First-principles data

* CCHNHC* dissociation to CCHNC* + H* at the (111) surface of nickel: optB88-vdW//rev-vdW-DF2 (remark: the same calculation in rev-vdW-DF2 missed its lab check) activation barrier relative to the adsorbed reactant 1.53 eV
* (ZnF2)2(g) → 2 ZnF2(g): r²SCAN-D4//ωB97X-D3(BJ) (remark: not checked against measurements) bond dissociation energy D_0 1.31 eV
* the aqueous cleavage of the Si-O bond of Si(OH)2-O in the ring Si(OH)2O(Si(OH)2O)3 (a cluster model of SiO2) by water, 3 further explicit waters, in pure water, associative path: PBE0-D3(BJ)/SMD//B3LYP-D4 (remark: this method missed its lab check; the change with temperature is unreliable) common logarithm of the transition-state theory (TST) rate per bond per second in pure water at 80 °C -0.2, common logarithm of the transition-state theory (TST) rate per bond per second in pure water at 160 °C 1.2
* wurtzite-type GaN with lithium substituted on 4.17% and phosphorus on 4.17% of the cation sites, stress-free, Ga44Li2P2N48 SQS supercell, one configuration, monodomain: DFT (PBEsol) (remark: not checked against measurements) elastic tensor component C11 326 GPa, elastic tensor component C12 121 GPa, elastic tensor component C13 89 GPa, elastic tensor component C33 361 GPa, elastic tensor component C44 88 GPa
* β-Si3N4, interstitial Mg, charge state +2: PBEsol (partly with r²SCAN force constants) + T-matrix (remark: not checked against measurements; the defect's scattering is probably a little low; a weak resonance can come from the cell's size; this method makes the pure crystal's conductivity far too high; rough, as an atom is too loosely held to be harmonic) ν_res for phonon scattering 2.9 THz
* A-La2O3, interstitial Pd: r²SCAN with HSE06 band edges (remark: a lower state may be missing; less sure for a partly filled d or f shell; r2SCAN misplaces the host's 4f levels; an unsure finite-size correction; a charge may not be stable; the host's gap may be too narrow) (4+/3+) thermodynamic transition level above the valence band edge 1.13 eV, (4+/3+) thermodynamic transition level below the conduction band edge 4.15 eV
* the gas-phase dissociation InCl(OH)2⁺ → In(OH)2 + Cl⁺: ωB97M-V//ωB97X-D3(BJ) (remark: not checked against measurements) dissociation energy D_0 6.34 eV
* Si(OH)2F-OSi(OH)3 + OH⁻ + N(CH3)4⁺ reaction (aqueous, Si-O cleavage, SiO2 cluster model), 3 extra explicit H2O, [preassociated etchant] = 1 M, associative mechanism: PBE0-D3(BJ)/SMD//B3LYP-D4 (remark: this method missed its lab check; the change with temperature is unreliable) log10(k_Eyring/s⁻¹) per bond at 80 °C with 1 mol/L pre-associated etchant 5.5
* a-Al2O3 with a surface OH coverage of 7.2 per nm², reaction O-[C2H5]* + MoO2Cl2 → O-MoOCl2(O[C2H5])* at a full inhibitor layer of iodoethane (bound by EtI + H* → C2H5* + HI; 4.5 per nm²), less one molecule per cell,, slab cell with a surface area of 1.11 nm²: HSE06-D3(BJ)//r²SCAN+rVV10 (remark: not checked against measurements; one patch of a glass that a learned potential made; the slab has a lower form) transition-state energy referenced to the reactants at infinite separation 1.65 eV, transition-state energy relative to the adsorbed state 2.87 eV, reaction energy with the products still adsorbed, referenced to the separated reactants -0.87 eV
* gas-phase reaction ReF → Re + F: PBE0-D3(BJ) (remark: a ground state's spin is unsure) r(Re-F), leaving ligand, reactant geometry 1.828 angstrom, cumulative Wiberg-Mayer bond order of the leaving ligand to the remaining fragment 0.93, relaxed bond force constant k_relaxed for the bond that dissociates 518 N/m, total Bader charge of the departing ligand in the reactant complex -0.62 e, electronic dissociation energy to frozen fragments 401 kJ/mol
* Pd5HgAs (P4/mmm): DFT (r2SCAN) length of lattice vector a 4.019 angstrom, cell parameter along the c axis 7.067 angstrom
* amorphous In-Zn-O with In:Zn = 1:1, O atom (bonded to 3 In and 1 Zn at 2.01 to 2.27 Å), quenched structure 1, no defects: DFT (r2SCAN) (remark: such values missed their lab check; a learned potential made the glass) ¹⁷O quadrupole coupling C_Q (eQV_zz/h) 0.95 MHz, EFG asymmetry parameter η 0.41
* polar orthorhombic (Pca21) ZrO2 with Mg on 3.12% of the cation sites and compensating vacancies on 1.56% of the O sites, Zr31MgO63 SQS supercell, one configuration, matched to the polar phase's (111) plane at -3% biaxial strain, own lowest-energy orientation: r²SCAN+rVV10 (remark: not checked against measurements) shortest pseudocubic lattice parameter 5.027 angstrom, length of the middle pseudocubic axis 5.038 angstrom, maximum pseudocubic lattice parameter 5.195 angstrom
* a-SiO2 with a surface OH coverage of 4.1 per nm², bis(ethylcyclopentadienyl)ruthenium adsorbed on a full inhibitor layer of hexamethyldisilazane (bound by SiMe3(NHSiMe3) + H* → SiC3H9* + SiC3H11N; 2.8 per nm²), less one molecule per cell,, slab cell with a surface area of 1.45 nm²: transition-state theory on r²SCAN+rVV10 (remark: not checked against measurements; one patch of a glass that a learned potential made; the slab has a lower form; with estimated vibrations) Arrhenius desorption activation energy of the intact molecule at 250 °C 0.63 eV, log10 of the attempt frequency for molecular desorption in s⁻¹ at 250 °C 18.2, log10 of the rate coefficient for molecular desorption in s⁻¹ at 150 °C 10.7, log10 of the rate coefficient for molecular desorption in s⁻¹ at 250 °C 12.2
* amorphous oxide with a metal composition of In:Ga:Zn = 1:4:1, In atom (neighbours O at 2.06, 2.11, 2.14, 2.19, 2.23 and 2.49 Å; nearest metal Ga at 3.07 Å; 3.96 Å from the defect) at an O vacancy (charge +1; the missing O was bonded to 2 Ga; nearest metals Ga at 1.9 Å, Ga at 2.4 Å, Zn at 2.7 Å, Ga at 2.9 Å and Zn at 3.0 Å): DFT (r2SCAN) (remark: a learned potential made the glass; this form is never the stable one in HSE06) spin-up minus spin-down s-electron count in the atomic PAW sphere 0.003 electrons, p-orbital spin population in the atom's PAW sphere 0.000 electrons, d-orbital spin population in the atom's PAW sphere 0.000 electrons
* the gas-phase dissociative ionization e⁻ + BCl3(PH3) → BCl3⁺ + PH3 + 2 e⁻: PBE0-D3(BJ)//ωB97X-D3(BJ) (remark: not checked against measurements) thermodynamic threshold energy at 0 K 11.57 eV
* bare W(110) vs. β-Si3N4(0001) (6.0 nm⁻² OH, 6.0 nm⁻² NH), initial uptake of tetrakis(dimethylamido)hafnium after the inhibitor bis(dimethylamino)dimethylsilane (100 Pa; a full layer wherever it stays), gas-phase precursor at a pressure of 10 Pa: transition-state theory on rev-vdW-DF2//r²SCAN+rVV10 (no better than guessing on published processes) (remark: this method missed its lab check on sticking probabilities; first steps on ideal surfaces, not a film's selectivity; the slab has a lower form; this approach missed its lab check on selectivity; uptake on W(110) may be too high; uptake on hydroxylated Si3N4 is rough) log10 of the uptake rate on W(110) over that on hydroxylated Si3N4 at 150 °C -21.8, log10 of the uptake rate on W(110) over that on hydroxylated Si3N4 at 250 °C -19.7, log10 of the uptake rate on W(110) over that on hydroxylated Si3N4 at 350 °C -17.9
* aqueous-phase [Ni(C6H12NO4)(H2O)2]+, octahedral, triplet, ligand bound by 2 alcohol OH, 1 amine N and 1 carboxyl O, protonated at coordinated alcohol O ×2; ligand, in any protonation state: bicinate: ωB97M-V/SMD//B3LYP-D4 with no outer waters Wiberg bond order of the Ni–O(carboxyl) bond 0.22, Ni–N(amino) WBI 0.21, Wiberg bond order from Ni to the ligand's alcohol OH 0.15, lowest Ni–OH2 Wiberg bond index 0.14, largest Ni–O(water) Wiberg bond index 0.16
* Ru(0001) (clean surface), reaction Si(OH)(OtBu)3 → Si(OH)(OtBu)2* + OtBu* (Si(OH)(OtBu)3 = tris(tert-butoxy)(hydroxy)silane), slab cell with a surface area of 1.01 nm²: r²SCAN+rVV10 (remark: crowded by its periodic images) dTS(Si–O) of the bond cleaved in the reaction 2.06 angstrom, lower bound on the magnitude of the imaginary vibrational frequency at the transition state 80 cm⁻¹
* a-HfO2 with a surface OH coverage of 6.7 per nm², reaction [C4H12NSi]* + Ru(tmm)(CO)3 → [C4H12NSi]Ru(tmm)(CO)2* + CO (Ru(tmm)(CO)3 = tricarbonyl(trimethylenemethane)ruthenium) at a full inhibitor layer of bis(dimethylamino)dimethylsilane (bound by SiMe2(NMe2)2 + H* → SiC4H12N* + C2H7N; 1.7 per nm²), slab cell with a surface area of 1.19 nm²: HSE06-D3(BJ)//r²SCAN+rVV10 (remark: not checked against measurements; one patch of a glass that a learned potential made) reaction energy with the products still adsorbed, referenced to the separated reactants 1.04 eV, net reaction energy with reactants and products at infinite separation 1.04 eV
* CH3CCH2 adsorbed on Si-terminated tetragonal WSi2(112): rev-vdW-DF2 net charge of the adsorbed species by Bader analysis -0.66 e, work function change upon adsorption at one adsorbate per 1.24 nm² -0.23 eV, maximum harmonic vibrational wavenumber of the adsorbate 3088 cm⁻¹
* Si-N cleavage reaction in the SiN_x wet etch by aqueous HF (model cluster Si(NH2)3-N(SiH3)2), associative pathway, 3 additional explicit waters, etchant concentration 1 mol/L: ωB97M-V/SMD//B3LYP-D4 (remark: this method missed its lab check) electronic energy ΔE of the prereaction complex referenced to the free reactants -53.7 kJ/mol, Eel(TS1, Si-F formation) − Eel(separated reactants) -52.7 kJ/mol, electronic energy of the first intermediate (adduct) relative to the separated reactants -107.8 kJ/mol, second-step (2 H transfers) transition-state electronic energy relative to the reactants at infinite separation -56.6 kJ/mol, E_elec rel. to isolated reactants (2nd intermediate, adduct) -62.1 kJ/mol, ΔE‡_elec (separated reactants → TS3, Si–O bond formation) -47.3 kJ/mol
* Si in place of Al paired with C in place of N at the 180° domain wall on (10-10) in wurtzite AlN, the zigzag inversion boundary IDB*, charge 0, defect at (0.333, 0.667, 0) and (0.333, 0.667, -0.5) of the non-polar parent's cell, one defect per 93 Å² of wall: HSE06 on r²SCAN+rVV10 geometries (remark: not checked against measurements) defect–domain-wall binding energy (positive = attractive) 0.125 eV, magnitude of the energy change of the defect from one domain to the other 0.742 eV
* gaseous SbHF2, name: difluorohydridoantimony: ωB97X-D3(BJ) q_Hirshfeld(Sb) 0.58 e, q_Hirshfeld(H) -0.06 e, Hirshfeld charge per F atom -0.26 e